Computed values

* Cu Σ5(210) GB with interstitial C (site 1) in a 3× supercell: PET-MAD (a learned potential, grain ang: 18, relaxed ang: 12) average segregation energy per defect -0.727 eV, excess volume 0.382 angstrom